Calculations on an excess Sb atom in non-crystalline Ta40W35Si25 (optimized from starting points in the largest free-volume pockets, avg. over sites) with RPBE on r²SCAN geometries (remark: not checked against measurements; a learned potential made the glass; an estimate, as the glass settled further at some sites) yield a solution energy with respect to elemental bulk Sb of 1.88 eV. With PBEsol on r²SCAN geometries, we obtain for an excess W atom in non-crystalline HfAl2O5 (charge state q = 0, lowest-energy site per supercell, averaged over supercells) (remark: not checked against measurements; a learned potential made the glass; the glass settled further in some cells) a solution energy with respect to elemental bulk W of 4.68 eV and a solution energy with a gas-phase W atom as reference of -4.47 eV. Calculations on one N2 molecule in Y2O3 glass (site of lowest insertion energy in one supercell, nearest atom of the unperturbed glass 2.06 Å from its center, tightest contact N–O 2.49 Å) with r²SCAN+rVV10 (remark: not checked against measurements; a learned potential made the glass; bonds of the glass change) yield an insertion energy (from the gas phase, negative when bound) of 0.99 eV and a ΔZPE of dissolution of 0.07 eV. Calculations on Sb on Os's site in OsAl [Pm-3m] (rich limits set by the pure elements or spontaneous vacancies, ignoring other compounds) with r²SCAN (remark: not checked against measurements) yield a heat of solution of bulk antimony at the Os-rich limit of 1.75 eV and a heat of solution of bulk antimony at the Al-rich limit of 0.86 eV. With PBEsol on r²SCAN geometries, we obtain for an excess Sb atom in non-crystalline TiSi (optimized from starting points in the largest free-volume pockets, avg. over sites) (remark: not checked against measurements; a learned potential made the glass) a solution energy with respect to elemental bulk Sb of 1.00 eV. With HSE06 on r²SCAN geometries, we obtain for an excess Ir atom in non-crystalline Al2SiO5 (charge q = +2, E_F − E_VBM = E_g/2, mean of the per-cell minimum-energy sites) (remark: not checked against measurements; a learned potential made the glass) a solution energy with a gas-phase Ir atom as reference of -1.89 eV. With rev-vdW-DF2 on r²SCAN+rVV10 geometries, we obtain for one Kr atom in Ta2O5 glass (site of lowest insertion energy in one supercell, nearest atom of the unperturbed glass 3.22 Å from its center, tightest contact Kr–O 3.25 Å) (remark: not checked against measurements; a learned potential made the glass) an insertion energy (from the gas phase, negative when bound) of -0.28 eV. With r²SCAN, we obtain for Zr(Si) in nickel silicide Ni2Si [Pnma] (element-rich limits at μ_i = μ_i(pure element) or where a vacancy formation energy reaches zero, other compounds neglected) (remark: not checked against measurements) a heat of solution of bulk zirconium at the Ni-rich limit of -0.28 eV and a heat of solution of bulk zirconium at the Si-rich limit of 1.30 eV. With HSE06 on r²SCAN geometries, we obtain for an excess K atom in non-crystalline ZnSnO3 (charge q = +1, E_F − E_VBM = E_g/2, mean of the per-cell minimum-energy sites) (remark: not checked against measurements; a learned potential made the glass) a solution energy with a gas-phase K atom as reference of -2.91 eV. Calculations on W(Zr) in zirconium carbide ZrC [Fm-3m] (element-rich limits at μ_i = μ_i(pure element) or where a vacancy formation energy reaches zero, other compounds neglected) with RPBE on r²SCAN geometries (remark: not checked against measurements) yield a heat of solution of bulk tungsten at the Zr-rich limit of 0.69 eV and a heat of solution of bulk tungsten at the C-rich limit of -0.19 eV. With PBEsol on r²SCAN geometries, we obtain for Sb(Si) in palladium silicide Pd2Si [P-62m] (energetically preferred site among the inequivalent ones) (remark: not checked against measurements) a dissolution energy of Sb with elemental bulk Sb and Si as reference states of 0.95 eV. Calculations on one He atom captured by the V monovacancy in vanadium silicide VSi2 [P6222] (He neighbors: 10 Si + 4 V, incl. vacancy formation energy, μ(He) from He(g), μ(V) from elemental V) with RPBE on rescaled r²SCAN geometries (remark: not checked against measurements) yield a solution energy without ZPE correction of 4.54 eV and a dissolution energy with r2SCAN zero-point correction of 4.65 eV. With RPBE on r²SCAN geometries, we obtain for Na(Ta) in tantalum aluminum carbide Ta2AlC [P63/mmc] (remark: not checked against measurements) a dissolution energy of Na with elemental bulk Na and Ta as reference states of 3.05 eV. Calculations on Cd on Al's site in CuAl2 [I4/mcm] (rich limits set by the pure elements or spontaneous vacancies, ignoring other compounds) with PBEsol on r²SCAN geometries (remark: not checked against measurements) yield a heat of solution of bulk cadmium at the Cu-rich limit of 0.42 eV and a heat of solution of bulk cadmium at the Al-rich limit of 0.69 eV. Calculations on Rh(Si) in nickel silicide Ni3Si [Pm-3m] with optB86b-vdW on r²SCAN geometries (remark: not checked against measurements) yield a dissolution energy of Rh with elemental bulk Rh and Si as reference states of 2.92 eV. With r²SCAN, we obtain for Pt(i) in iridium silicide IrSi [Pnma] (remark: not checked against measurements; it pushes an atom of Ir off its site) a Pt defect formation energy (reference: elemental bulk Pt) of 1.79 eV. Calculations on In(C) in tungsten carbide W2C [P-31m] (most stable of the symmetry-inequivalent sites, chemical-potential limits from the pure elements or the onset of spontaneous vacancies, other compounds neglected) with PBEsol on r²SCAN geometries (remark: not checked against measurements) yield a heat of solution of bulk indium at the W-rich limit of 7.36 eV and a heat of solution of bulk indium at the C-rich limit of 7.57 eV. With r²SCAN+rVV10 on r²SCAN geometries, we obtain for a single Ni impurity atom in glassy SiO2 with 1 OH group to 6 Si (charge state q = 0, lowest-energy site per supercell, averaged over supercells) (remark: not checked against measurements; the glass is a bond-switching model; the glass settled further in some cells) a solution energy with respect to elemental bulk Ni of 2.20 eV and a solution energy with a gas-phase Ni atom as reference of -2.64 eV. Calculations on Ir(Al) in RuAl intermetallic [Pm-3m] (element-rich limits at μ_i = μ_i(pure element) or where a vacancy formation energy reaches zero, other compounds neglected) with RPBE on r²SCAN geometries (remark: not checked against measurements) yield a heat of solution of bulk iridium at the Ru-rich limit of 0.74 eV and a heat of solution of bulk iridium at the Al-rich limit of 2.01 eV. With r²SCAN, we obtain for Ga(Ta) in tantalum nitride Ta4N5 [I4/m] (element-rich limits at μ_i = μ_i(pure element) or where a vacancy formation energy reaches zero, other compounds neglected) (remark: not checked against measurements) a heat of solution of bulk gallium at the Ta-rich limit of 2.92 eV and a heat of solution of bulk gallium at the N-rich limit of 0.96 eV. With RPBE on r²SCAN geometries, we obtain for a vanadium atom occupying a niobium lattice site in niobium nitride Nb2N [P-31m] (remark: not checked against measurements) a dissolution energy of V with elemental bulk V and Nb as reference states of 0.28 eV. Calculations on an isolated Sb atom dissolved in sp²-bonded a-BN (charge q = +3, E_F − E_VBM = E_g/2, mean of the per-cell minimum-energy sites) with PBEsol on r²SCAN geometries (remark: not checked against measurements; the glass is a bond-switching model; the glass settled further in some cells) yield a solution energy with respect to elemental bulk Sb of 3.68 eV and a solution energy with a gas-phase Sb atom as reference of 0.58 eV. With PBEsol on r²SCAN geometries, we obtain for Fe(Mo) in molybdenum phosphide MoP [P-6m2] (element-rich limits at μ_i = μ_i(pure element) or where a vacancy formation energy reaches zero, other compounds neglected) (remark: not checked against measurements) a heat of solution of bulk iron at the Mo-rich limit of 1.17 eV and a heat of solution of bulk iron at the P-rich limit of -0.36 eV. With optB86b-vdW on r²SCAN geometries, we obtain for Ru(Zr) in zirconium silicide ZrSi2 [Cmcm] (remark: not checked against measurements) a dissolution energy of Ru with elemental bulk Ru and Zr as reference states of 2.68 eV. With r²SCAN, we obtain for La(Si) in nickel silicide NiSi2 [Fm-3m] (element-rich limits at μ_i = μ_i(pure element) or where a vacancy formation energy reaches zero, other compounds neglected) (remark: not checked against measurements) a heat of solution of bulk lanthanum at the Ni-rich limit of 3.03 eV and a heat of solution of bulk lanthanum at the Si-rich limit of 3.20 eV. Calculations on Br trapped at a vacancy of W in WN [Pm-3m] (Br next to 3 W and 7 N, host N displaced off the lattice sites, including the vacancy's formation, Br taken from HBr with release of H2, removed W referred to the pure element) with r²SCAN (remark: not checked against measurements) yield a solution energy without ZPE correction of 5.26 eV and a solution energy E_sol including zero-point energy of 5.27 eV. Calculations on F(i) in hafnium boride HfB2 [P6/mmm] (F incorporated from HF with loss of H2, at its preferred site coordinated to 3 Hf and 8 B) with r²SCAN (remark: not checked against measurements) yield a solution energy without ZPE correction of 5.91 eV and a solution energy E_sol including zero-point energy of 5.89 eV. Calculations on an excess Rh atom in non-crystalline Y2Si2O7 (charge q = +1, E_F − E_VBM = E_g/2, mean of the per-cell minimum-energy sites) with r²SCAN (remark: not checked against measurements; a learned potential made the glass) yield a solution energy with respect to elemental bulk Rh of 2.41 eV and a solution energy with a gas-phase Rh atom as reference of -3.00 eV. With PBE0-D3(BJ) on r²SCAN+rVV10 geometries, we obtain for one NO molecule in SiO2 (amorphous, ordinary density, from bond switching) (site of lowest insertion energy in one supercell, nearest atom of the unperturbed glass 3 Å from its center, tightest contact N–O 2.77 Å) (remark: not checked against measurements; the glass is a bond-switching model; the search can miss sites where the gas takes an electron or reacts) an insertion energy (from the gas phase, negative when bound) of -0.27 eV. Calculations on the F–vacancy complex in V [Im-3m] (fluorine uptake from gaseous F2 at a site bordered by 5 V, counting the cost of creating the vacancy) with RPBE on rescaled r²SCAN geometries (remark: not checked against measurements; run without spin, though r2SCAN would give the crystal moments) yield a solution energy without ZPE correction of -0.61 eV and a dissolution energy with r2SCAN zero-point correction of -0.58 eV. With RPBE on r²SCAN geometries, we obtain for Os(C) in tantalum carbide TaC [Fm-3m] (remark: not checked against measurements) a solution energy of Os relative to bulk Os and diamond of 6.62 eV. With RPBE on r²SCAN geometries, we obtain for Li on Mo's site in Mo3Al [Pm-3n] (remark: not checked against measurements) a dissolution energy of Li with elemental bulk Li and Mo as reference states of 1.69 eV.